Calculated properties

amorphous indium-zinc oxide (1:1 In:Zn), H atom (of a hydroxyl; nearest O at 1.004 and 1.69 Å; its O has Zn at 1.98 Å (which has 4 O), In at 2.15 Å (5 O), Zn at 2.20 Å (4 O)) at interstitial H (charge +1; as a hydroxyl; nearest metals Zn at 2.5 Å, Zn at 2.5 Å, In at 2.6 Å, Zn at 2.9 Å and Zn at 2.9 Å) | LAK on r2SCAN geometries (remark: such values missed their lab check, which had only other elements; a learned potential made the glass) | electric quadrupole coupling constant C_Q of the ²H nucleus: 0.185 MHz | EFG tensor asymmetry: 0.01
amorphous InGaZnO₄ with a low mass density of 5.24 g cm⁻³, H atom (of a hydroxyl; nearest O at 0.987 and 1.76 Å; its O has Zn at 2.00 Å (which has 4 O), Zn at 2.06 Å (4 O), Zn at 2.11 Å (4 O)) at interstitial H (charge +1; as a hydroxyl; nearest metals Zn at 2.4 Å, Zn at 2.4 Å, Zn at 2.7 Å, In at 2.8 Å and Ga at 2.9 Å) | r²SCAN (remark: such values missed their lab check, which had only other elements; a learned potential made the glass; includes a lasting rearrangement of the glass) | electric quadrupole coupling constant C_Q of the ²H nucleus: 0.225 MHz | EFG tensor asymmetry: 0.08
amorphous In-Ga oxide (In:Ga = 1:2), H atom (neighbours Ga at 1.55 Å (which has 4 O); nearest O at 2.74 and 2.83 Å) at an O vacancy holding one H (charge +1; as H on metal; the missing O was bonded to 2 In and 1 Ga; nearest metals Ga at 1.9 Å, In at 2.7 Å, Ga at 3.0 Å, Ga at 3.2 Å and In at 3.2 Å) | LAK on r2SCAN geometries (remark: such values missed their lab check, which had only other elements; a learned potential made the glass) | electric quadrupole coupling constant C_Q of the ²H nucleus: 0.080 MHz | EFG tensor asymmetry: 0.02
amorphous gallium-zinc oxide (1:2 Ga:Zn), H atom (of a hydroxyl; nearest O at 1.025 and 1.52 Å; its O has Ga at 1.92 Å (which has 4 O), Zn at 2.01 Å (4 O), Zn at 2.28 Å (5 O)) at interstitial H (charge +1; as a hydroxyl; nearest metals Ga at 2.2 Å, Ga at 2.4 Å, Zn at 2.5 Å, Zn at 2.7 Å and Zn at 2.9 Å) | LAK on r2SCAN geometries (remark: such values missed their lab check, which had only other elements; a learned potential made the glass) | electric quadrupole coupling constant C_Q of the ²H nucleus: 0.139 MHz | EFG tensor asymmetry: 0.19
amorphous gallium-zinc oxide (1:5 Ga:Zn), H atom (of a hydroxyl; nearest O at 0.977 and 1.90 Å; its O has Zn at 2.01 Å (which has 4 O), Zn at 2.01 Å (4 O), Zn at 2.04 Å (4 O)) at interstitial H (charge +1; as a hydroxyl; nearest metals Zn at 2.4 Å, Zn at 2.5 Å, Zn at 2.6 Å, Zn at 2.6 Å and Ga at 2.8 Å) | LAK on r2SCAN geometries (remark: such values missed their lab check, which had only other elements; a learned potential made the glass) | electric quadrupole coupling constant C_Q of the ²H nucleus: 0.255 MHz | EFG tensor asymmetry: 0.02
amorphous In-Zn oxide (In:Zn = 5:1), H atom (of a hydroxyl; nearest O at 0.968 and 2.11 Å; its O has In at 2.13 Å (which has 6 O), In at 2.29 Å (5 O), In at 2.36 Å (6 O)) at interstitial H (charge +1; as a hydroxyl; nearest metals In at 2.5 Å, In at 2.6 Å, In at 2.7 Å, In at 2.8 Å and In at 3.2 Å) | r²SCAN (remark: such values missed their lab check, which had only other elements; a learned potential made the glass) | electric quadrupole coupling constant C_Q of the ²H nucleus: 0.291 MHz | EFG tensor asymmetry: 0.04
amorphous gallium-zinc oxide (1:1 Ga:Zn), H atom (of a hydroxyl; nearest O at 0.985 and 1.78 Å; its O has Ga at 1.88 Å (which has 4 O), Zn at 1.99 Å (4 O)) at interstitial H (charge -1; as a hydroxyl; nearest metals Zn at 2.4 Å, Ga at 2.5 Å, Ga at 2.6 Å, Zn at 2.6 Å and Ga at 2.9 Å) | HSE06 on r2SCAN geometries (remark: such values missed their lab check, which had only other elements; a learned potential made the glass; metals trap two of the electrons) | electric quadrupole coupling constant C_Q of the ²H nucleus: 0.231 MHz | EFG tensor asymmetry: 0.07
amorphous indium-gallium oxide (3:1 In:Ga), H atom (of a hydroxyl; nearest O at 0.979 and 1.89 Å; its O has Ga at 2.00 Å (which has 6 O), In at 2.14 Å (6 O)) at interstitial H (charge +1; as a hydroxyl; nearest metals Ga at 2.5 Å, In at 2.5 Å, Ga at 2.7 Å, In at 2.7 Å and Ga at 3.0 Å) | HSE06 on r2SCAN geometries (remark: such values missed their lab check, which had only other elements; a learned potential made the glass; includes a lasting rearrangement of the glass) | electric quadrupole coupling constant C_Q of the ²H nucleus: 0.250 MHz | EFG tensor asymmetry: 0.10
amorphous indium-zinc oxide (1:5 In:Zn), H atom (of a hydroxyl; nearest O at 0.979 and 2.02 Å; its O has Zn at 2.04 Å (which has 4 O), Zn at 2.05 Å (4 O), In at 2.14 Å (5 O)) at interstitial H (charge +1; as a hydroxyl; nearest metals In at 2.5 Å, Zn at 2.5 Å, Zn at 2.6 Å, Zn at 2.8 Å and Zn at 2.8 Å) | HSE06 on r2SCAN geometries (remark: such values missed their lab check, which had only other elements; a learned potential made the glass; includes a lasting rearrangement of the glass) | electric quadrupole coupling constant C_Q of the ²H nucleus: 0.253 MHz | EFG tensor asymmetry: 0.05